First-principles data

| Compound | Space group | Method | Harmonic mean of the directional hole effective masses [mₑ] |
|---|---|---|---|
| YInN2 | P-3m1 | DFT-PBEsol | 0.437 |